Simulation summary

Within transition-state theory on rev-vdW-DF2//r²SCAN+rVV10, the reaction GeH2(g) + H* → GeH3* (insertion in a surface bond) at a surface Si atom on hydrogen-passivated silicon (001) surface with 2×1 periodicity (surface cell area 2.36 nm²) (remark: not checked against measurements) is found to have a log10 of the rate constant of crossing the barrier in s⁻¹ (from the adsorbed state, 400 °C) of 11.8 and a log10 of the rate constant of crossing the barrier in s⁻¹ (from the adsorbed state, 600 °C) of 12.3. Within PBEsol + Boltzmann transport with a constant mean free path, ZrBeSi (P63/mmc) (r2SCAN structure) (remark: not checked against measurements) is found to have a transverse orbital magnetoresistance Δρ/ρ (averaged over three axes, with field times mean free path at 100 T nm) of 8.9 %, a transverse orbital magnetoresistance Δρ/ρ (averaged over three axes, with field times mean free path at 1000 T nm) of 180 %, a longitudinal orbital magnetoresistance Δρ/ρ (averaged over three axes, with field times mean free path at 100 T nm) of 5.9 % and a longitudinal orbital magnetoresistance Δρ/ρ (averaged over three axes, with field times mean free path at 1000 T nm) of 65 %. Within transition-state theory on r²SCAN-D4//PBE0-D3(BJ), the gas-phase reaction GaI3 + H2O → GaI2(OH) + HI (remark: not checked against measurements; the saddle lies below the separated products; the barrier from the reactants' complex may be much higher) is found to have a log10 of the rate per molecule in s⁻¹ under 100 Pa of the co-reactant (200 °C) of -2.0, a log10 of the rate per molecule in s⁻¹ under 100 Pa of the co-reactant (300 °C) of -1.1 and a log10 of the rate per molecule in s⁻¹ under 100 Pa of the co-reactant (400 °C) of -0.4. Within ωB97M-V//ωB97X-D3(BJ), the gas-phase ion-pair formation e⁻ + RhS → Rh⁺ + S⁻ + e⁻ (remark: not checked against measurements; unsure, as CCSD(T) disagrees; an atom's spin-orbit lowering may be too small) is found to have a thermochemical threshold energy at 0 K of 8.54 eV. a Pca2_1 ZrO₂ (110) slab in vacuum (8 cation layers) (polar c axis, -3% in-plane biaxial strain, unpassivated) was studied in HSE06 on r²SCAN+rVV10 geometries (remark: not checked against measurements), where its energy of the equally strained crystal that it was cut from relative to the bulk monoclinic (P21/c) phase without strain equals 144.4 meV per cation. Within scalar-relativistic LDA, an isolated pair of neutral O and Sr atoms (lowest electronic state found, classical scattering by the repulsive part of the potential, by centre-of-mass energy) (remark: not checked against measurements) is found to have a momentum-transfer cross section (at 100 eV) of 2.58 Å², a momentum-transfer cross section (at 300 eV) of 1.59 Å², a momentum-transfer cross section (at 1000 eV) of 0.766 Å² and a momentum-transfer cross section (at 3000 eV) of 0.340 Å². a WS₂ multilayer consisting of 3 layers in AbA-CaC-AcA registry (registry given bottom first, anions in caps) was studied in r²SCAN+rVV10, where its spacing between the facing atomic planes of layers 1 and 2 (from the bottom) equals 3.127 Å and its spacing between the facing atomic planes of layers 2 and 3 (from the bottom) equals 3.135 Å. the dissociation of adsorbed CH₂NC into adsorbed CHNC and H on Mo(111) was studied in r²SCAN+rVV10//rev-vdW-DF2 (remark: the same calculation in rev-vdW-DF2 missed its lab check), where its activation barrier from the adsorbed reactant equals 0.38 eV.